Ge substituting for Al (site 1 of 2) in In2GaAl3Sb6 (space group P1) (1 in 9) was studied in LDA (remark: doubtful: it includes the strain energy of another functional's geometry), where its ΔE_sub equals 1.17 eV.
A W substitutional on Mo (W_{Mo}) in trigonal MoP (space group P3m1) (substitution level 1/18) was studied in PBEsol, where its ΔE_sub equals 0.50 eV.